[DFT (LDA)] YCr2O6 in P-31m: magnetic moment per atom = 0.33 μB per atom
[DFT-PBEsol] Ce2NiGa10 in I4/mmm, neutral Ga vacancy (site 2 of 4), 26-atom cell: maximum atom-resolved spin moment = 0.666 μB